{"formula": "Cs2LiNp2S6", "sg": "C2/m", "xc": "r2SCAN+rVV10", "energy of formation [eV/atom]": -1.63}
{"formula": "IrPd3Zn4", "sg": "P4/mmm, No. 123", "xc": "r²SCAN", "energy of formation [eV/atom]": -0.51}
{"formula": "C13H10BrNO", "sg": "P21", "xc": "r2SCAN+rVV10", "energy of formation [eV/atom]": -0.06}
{"formula": "Li7SbAs4", "sg": "C2/c, No. 15", "xc": "r²SCAN", "energy of formation [eV/atom]": -0.66}
{"formula": "Pd7InAs2", "sg": "I4/mmm, No. 139", "xc": "r²SCAN", "energy of formation [eV/atom]": -0.46}
{"formula": "Ni3Pd2In8", "sg": "Cmmm, No. 65", "xc": "r²SCAN", "energy of formation [eV/atom]": -0.30}
{"formula": "La3CuAg2", "sg": "P4/mmm, No. 123", "xc": "r²SCAN", "energy of formation [eV/atom]": -0.21}
{"formula": "Si clathrate VIII", "xc": "r²SCAN", "energy of formation [eV/atom]": 0.11}
{"formula": "Sc2FeAl8", "sg": "P4/mmm", "xc": "r²SCAN", "energy of formation [eV/atom]": -0.41}
{"formula": "MnPtO4", "sg": "P21/c, No. 14", "xc": "r2SCAN+U", "energy of formation [eV/atom]": -1.27}
{"formula": "CsIn5Br6", "sg": "C2/m, No. 12", "xc": "r2SCAN+rVV10", "energy of formation [eV/atom]": -0.89}
{"formula": "TiMn2Ir3", "sg": "Cmmm", "xc": "r²SCAN", "energy of formation [eV/atom]": -0.66}
{"formula": "ScTi2InN", "sg": "P4/mmm, No. 123", "xc": "r²SCAN", "energy of formation [eV/atom]": -1.05}
{"formula": "Hf7SiO16", "sg": "P-1, No. 2", "xc": "r²SCAN", "energy of formation [eV/atom]": -3.62}
{"formula": "ordered Cs1.5K0.5NaBi", "sg": "P3m1, No. 156", "xc": "r2SCAN+rVV10", "energy of formation [eV/atom]": -0.52}
{"formula": "PdZnInGa", "sg": "Cm, No. 8", "xc": "r²SCAN", "energy of formation [eV/atom]": -0.28}
{"formula": "BaAg2Al2", "sg": "P4/nmm", "xc": "r²SCAN", "energy of formation [eV/atom]": -0.21}
{"formula": "Ti3Ir2Zn", "sg": "P4/mmm", "xc": "r²SCAN", "energy of formation [eV/atom]": -0.67}
{"formula": "Y8Ge3Te5", "sg": "R-3m, No. 166", "xc": "r2SCAN+rVV10", "energy of formation [eV/atom]": -1.50}
{"formula": "MnSn2O2Br2", "sg": "C2/m, No. 12", "xc": "r2SCAN+U+rVV10", "energy of formation [eV/atom]": -1.39}
{"formula": "BaBeH4", "sg": "P42/nmc, No. 137", "xc": "r²SCAN", "energy of formation [eV/atom]": -0.52}
{"formula": "CsMnInF6", "sg": "Imma, No. 74", "xc": "r2SCAN+U", "energy of formation [eV/atom]": -2.96}
{"formula": "Cs2CaAt2Cl2", "sg": "I4/mmm", "xc": "r2SCAN+rVV10", "energy of formation [eV/atom]": -2.14}
{"formula": "InSnVF6", "sg": "P1", "xc": "r2SCAN+U+rVV10", "energy of formation [eV/atom]": -2.59}